Formula & Case & Theory & Remark & Quadrupole coupling C_Q of ⁶⁷Zn [MHz] \\
\hline
amorphous ternary oxide containing gallium and zinc in a mole ratio of 1 to 5 & Zn atom (bonded to 4 O; 2.83 Å from the defect) at interstitial H (charge -1; as a hydroxyl; nearest metals Zn at 2.4 Å, Zn at 2.5 Å, Zn at 2.6 Å, Zn at 2.6 Å and Zn at 2.8 Å) & HSE06 on r2SCAN geometries & such values missed their lab check; a learned potential made the glass; it may ionize in a larger cell; metals trap two of the electrons, and in HSE06 such forms are almost never as stable as charge +1; includes a lasting rearrangement of the glass & -28.3 \\